DFT results

According to rev-vdW-DF2, a (110)-oriented surface of strontium platinum hydride (Sr₂PtH₆) (space group Cmce, no. 64) (7.7 Å thick layer) has a conduction band minimum below the vacuum level of 2.2 eV.
At the HSE06 level, a neutral vacancy on the tin sublattice (next to 1 S and 3 Se) in a sheet of Sn₃Se₃S (cell size N_atoms = 28) (remark: doubtful) shows a conduction band minimum below the vacuum level of 4.4 eV.
According to SG4, IrPTe(001) surface (space group P2₁3, no. 198) (6.0 Å thick layer) has a conduction band minimum below the vacuum level of 4.4 eV.
According to HSE12, a (110)-oriented surface of barium titanium sulfide (BaTiS₄) (space group C2/c, no. 15) (12.7 Å thick layer) has a conduction band minimum below the vacuum level of 2.9 eV.
At the r2SCAN level, the (010) surface of CaSn2S5 (space group P-1) (12.8 Å film) shows a conduction band minimum below the vacuum level of 5.1 eV.
At the r2SCAN+rVV10 level, double perovskite TiNiLa₂O₆(010) surface (5.5 Å thick layer) shows a conduction band minimum below the vacuum level of 3.0 eV.
According to HLE17, a (110)-oriented surface of magnesium tantalum nitride (Mg₂TaN₃) (space group C2/c, no. 15) (14.9 Å thick layer) has a conduction band minimum below the vacuum level of 3.1 eV.
Experiment gives MnO2 (β, P42/mnm) an electron affinity of 5.29 eV (pyrolytic, high vacuum after heat treatment). According to N12-SX, the (001) surface of MnO2 (space group Fd-3m) (8.0 Å film) (remark: not the ground state) has a conduction band minimum below the vacuum level of 5.3 eV.
According to r2SCAN+D3(BJ)-ATM, GaIn₃P₂Sb₂(11-20) surface (space group R3m, no. 160) (8.6 Å thick layer) has a conduction band minimum below the vacuum level of 3.8 eV.
At the r2SCAN level, a (11-20)-oriented surface of beryllium zinc selenide (BeZn₃Se₄) (space group R3m, no. 160) (7.8 Å thick layer) shows a conduction band minimum below the vacuum level of 3.3 eV.
According to TASK, SiN₂(001) surface (space group Pa-3, no. 205) (4.4 Å thick layer) has a conduction band minimum below the vacuum level of 1.3 eV.
According to HSE06+D3, an isolated sheet of BiYO₂I₂ (space group P4mm, no. 99) (3L) (remark: doubtful) has a conduction band minimum below the vacuum level of 4.9 eV.
According to LDA, a (110)-oriented surface of scandium niobium oxide (ScNbO₄) (space group C2/m, no. 12) (11.1 Å thick layer) has a conduction band minimum below the vacuum level of 3.9 eV.
According to BEEF-vdW, GeO₂(010) surface (space group Pna2₁, no. 33) (7.2 Å thick layer) has a conduction band minimum below the vacuum level of 5.8 eV.
According to r2SCAN, a (010)-oriented surface of rubidium iridium oxide (Rb₄IrO₄) (space group C2/m, no. 12) (9.7 Å thick layer) has a conduction band minimum below the vacuum level of 3.0 eV.
At the HSE06 level, the (010) surface of TlHClBr (space group Cm) (15.0 Å film) shows a conduction band minimum below the vacuum level of 2.2 eV.
According to r2SCAN, double perovskite IrZnLa₂O₆(010) surface (5.7 Å thick layer) has a conduction band minimum below the vacuum level of 4.2 eV.
At the HSE06+D3 level, an isolated sheet of 4H-AgI (1 monolayer) shows a conduction band minimum below the vacuum level of 3.2 eV.
At the r2SCAN level, a (001)-oriented surface of yttrium bismuth oxide (YBiO₄) (space group P2/c, no. 13) (8.2 Å thick layer) shows a conduction band minimum below the vacuum level of 5.9 eV.
According to HSE03, the (110) surface of MoGaO4 (space group I41md) (4.6 Å film) (remark: doubtful: this k-mesh is coarse for a metal) has a conduction band minimum below the vacuum level of 4.7 eV.
According to PBEsol+D3(BJ), an isolated sheet of AsSeCl (remark: doubtful) has a conduction band minimum below the vacuum level of 4.2 eV.
According to HSE06, CoPTe(010) surface (space group P2₁/c, no. 14) (11.5 Å thick layer) has a conduction band minimum below the vacuum level of 4.6 eV.
According to PBEsol, a (100)-oriented surface of indium aluminum antimonide (InAl₄Sb₅) (space group I-4m2, no. 119) (4.4 Å thick layer) has a conduction band minimum below the vacuum level of 4.0 eV.
According to LDA, a (001)-oriented surface of cesium palladium hydride (Cs₂PdH₂) (space group Pnnm, no. 58) (16.3 Å thick layer) has a conduction band minimum below the vacuum level of 1.5 eV.